First-principles data

Crystal  Case  Theory  Remark  Energy change on moving the solute from a substitutional site in bulk Cu to its most stable site on either fracture surface [eV]
fcc Cu Σ3(112)[1-10] symmetrical tilt grain boundary with Bi solute  solute concentration at the boundary of 1 atom/0.63 nm²  r2SCAN  not checked against measurements  -3.14